Simulation summary

At the r2SCAN meta-GGA level, YPd3Be2 in P6/mmm shows a cell volume per atom of 14.8 A^3/atom.

At the r2SCAN meta-GGA level, Ba2ThZrO6 in P4/mbm shows a calculated minimum direct band gap of 3.04 eV.

At the r2SCAN+rVV10 level, AcAgBi2 in P4/nmm shows a net transport spin polarization along the majority-spin direction of 0.0 %.

According to r2SCAN, from the optical spectrum, Li2Zn3Al in P63/mmc has an intraband plasma frequency of 5.66 eV.